Simulation summary

Compound  Theory  Remark  n-type Schottky barrier [eV]  p-type Schottky barrier [eV]
TiAl on β-Ga₂O₃(010)  r2SCAN with HSE06 band edges  this method failed its lab check  0.11  4.08